Simulation summary

Crystal	Space group	Functional	Surface energy γ [J/m^2]
intermetallic V$_{6}$FeNi(110) surface	Pm$\bar{3}$	r²SCAN	3.04
Li$_{2}$SbF$_{5}$(11$\bar{1}$) surface	Cm	r²SCAN	0.39